Simulation summary

At the PBEsol+U+SOC level, CeLu2In3 (P4/mmm) shows a net magnetic moment of 0.17 μB per atom.

At the DFT-LDA level, C14H8Fe2N6O4S4 (P-1) (at 8 GPa) shows a net magnetic moment of 0.05 μB per atom.

At the vdW-DF-cx level, AlFeIr6 (P4/mmm, tetragonal) (spin-parallel state) (remark: doubtful) shows a net magnetic moment of 0.30 μB per atom.

At the r²SCAN level, PtCoNi2Al4 (Amm2) shows a net magnetic moment of 0.18 μB per atom.